Formula & Symmetry & System & Method & Remark & Result \\
\hline
magnesium hafnium zirconium nitride (MgHf$_2$Zr$_2$N$_5$) & Cm, #8 & - & MACE-MPA-0 (machine-learned potential) & - & formation energy -1.7 eV/atom \\
Li6AsSb & P-6m2 & - & DFT (PBEsol) & - & formation energy -0.7 eV/atom \\
In2GaAl4P7 & Imm2 & Tl substituting for In, 1 in 4 & MACE-MPA-0 (machine-learned potential) & - & substitution energy 0.9 eV \\
Sr$_2$CuO$_2$Cl & R$\bar{3}$m, #166 & Br dopant on a Cl site (Br$_{Cl}$), 1 in 4 & DD-r2SCANH & - & calculated widest gap near the Fermi level 5.418 eV; calculated gap between filled and empty levels 5.418 eV \\
InGaPAs & Pmm2, #25 & (010) facet, 18.3 Å film & HISS & - & ionization potential 5.5 eV \\
lanthanum iron silicide (LaFeSi$_3$) & I4mm, #107 & (100) facet, 8.3 Å film & DFT (PBEsol) & - & surface energy 1.5 J/m2 \\
Cs$_2$TeCl$_4$Br$_2$ & I4/mmm, #139 & (100) facet, 15.1 Å film & HISS & - & calculated band gap 3.5 eV \\
MgYAl$_4$ intermetallic & Immm, #71 & (100) facet, 11.2 Å film & HSE06 hybrid DFT & doubtful: it includes the strain energy of another functional's geometry & surface energy 1.1 J/m2 \\
strontium aluminum niobium oxide (Sr$_2$AlNbO$_6$) & Fm$\bar{3}$m, #225 & - & PBE0 & - & calculated widest gap near the Fermi level 5.341 eV; calculated gap between filled and empty levels 5.341 eV \\
Mg3TaPd4 & P4/mmm & (110) surface, 10.3 Å film & HSE12s & - & work function 4.0 eV \\
Ta2Co & I4/mcm & Na substituting for Ta, 1 in 16 & HSE06 hybrid DFT & - & substitution energy 4.0 eV \\
Co$_3$OsGa intermetallic & Cm, #8 & - & optPBE-vdW & - & calculated band gap 0.0 eV \\
Ba$_5$Zn$_4$Ga intermetallic & P4/mmm, #123 & (110) facet, 5.6 Å film & HSE12s & - & work function 2.4 eV \\
FeNi$_4$Zn$_3$ intermetallic & P4/mmm, #123 & Ag dopant on a Ni site (Ag$_{Ni}$) (next to 4 Fe, 4 Ni and 4 Zn), 25% Ag & HSE12 & doubtful: it relaxed to a cell whose proportions differ from the given one's by over 8% & density of states within about 0.4 eV of the Fermi level 0.221 states/eV per atom; spin polarisation near the Fermi level 3.38 %; net spin moment of the cell 4.787 μB; largest spin moment on one atom 3.438 μB \\
ZrNb2VN4 & Pmm2 & Ti substituting for Nb (site 1 of 2), 1 in 8 & HSE06 hybrid DFT & doubtful: it includes the strain energy of another functional's geometry & substitution energy -0.9 eV \\
NiAs-type ScTe & - & Mg dopant on a Sc site (Mg$_{Sc}$), 25% Mg & OFR2 & - & density of states within about 0.4 eV of the Fermi level 0.684 states/eV per atom \\